DFT results

We ran r2SCAN meta-GGA on the Li-In compound Li2In in Cmcm and found that its mean Bader atomic volume of lithium is 4.1 Å³ and its mean Bader atomic volume of indium is 47.6 Å³. When the Y-Rh-In compound Y5Rh6In in Immm is calculated with r2SCAN meta-GGA, the mean Bader atomic volume of yttrium is 14.1 Å³, the mean Bader atomic volume of rhodium is 23.6 Å³ and the mean Bader atomic volume of indium is 18.5 Å³. We ran r2SCAN meta-GGA on CsRb(BF4)2 in R-3m and found that its mean Bader atomic volume of cesium is 36.4 Å³, its mean Bader atomic volume of rubidium is 25.2 Å³, its mean Bader atomic volume of boron is 1.0 Å³ and its mean Bader atomic volume of fluorine is 16.5 Å³. We ran r2SCAN meta-GGA on the Rh-Pd-Sn compound RhPdSn in P63/mmc and found that its mean Bader atomic volume of rhodium is 17.0 Å³, its mean Bader atomic volume of palladium is 16.3 Å³ and its mean Bader atomic volume of tin is 15.5 Å³. We ran r2SCAN meta-GGA on the Mn-Pd-Ag compound MnPd9Ag2 in P4/mmm and found that its mean Bader atomic volume of manganese is 10.7 Å³, its mean Bader atomic volume of palladium is 15.8 Å³ and its mean Bader atomic volume of silver is 14.9 Å³. We ran r2SCAN meta-GGA on Nb3CrMn8 in Cm and found that its mean Bader atomic volume of niobium is 16.4 Å³, its mean Bader atomic volume of chromium is 13.9 Å³ and its mean Bader atomic volume of manganese is 13.9 Å³. When the V-Mn compound V5Mn in Imma is calculated with r2SCAN meta-GGA, the mean Bader atomic volume of vanadium is 12.5 Å³ and the mean Bader atomic volume of manganese is 15.4 Å³. We ran r2SCAN meta-GGA on TlSr4Al2O9 in I4/mmm and found that its mean Bader atomic volume of thallium is 17.6 Å³, its mean Bader atomic volume of strontium is 15.4 Å³, its mean Bader atomic volume of aluminum is 3.3 Å³ and its mean Bader atomic volume of oxygen is 13.9 Å³. When Tl2YGaBr6 in R3 is calculated with r²SCAN+rVV10, the mean Bader atomic volume of thallium is 35.1 Å³, the mean Bader atomic volume of yttrium is 14.7 Å³, the mean Bader atomic volume of gallium is 23.5 Å³ and the mean Bader atomic volume of bromine is 39.4 Å³. We ran r2SCAN meta-GGA on HfZrCu4Al2 in P-6m2 and found that its mean Bader atomic volume of hafnium is 14.3 Å³, its mean Bader atomic volume of zirconium is 14.3 Å³, its mean Bader atomic volume of copper is 17.9 Å³ and its mean Bader atomic volume of aluminum is 10.2 Å³. We ran r2SCAN meta-GGA on the bismuth magnesium titanium oxide Bi2MgTiO6 in P4mm and found that its mean Bader atomic volume of bismuth is 18.8 Å³, its mean Bader atomic volume of magnesium is 4.8 Å³, its mean Bader atomic volume of titanium is 7.4 Å³ and its mean Bader atomic volume of oxygen is 13.9 Å³. We ran r2SCAN meta-GGA on Y2Zr4Zn3N3 in C2/c and found that its mean Bader atomic volume of yttrium is 16.1 Å³, its mean Bader atomic volume of zirconium is 14.7 Å³, its mean Bader atomic volume of zinc is 24.0 Å³ and its mean Bader atomic volume of nitrogen is 13.3 Å³.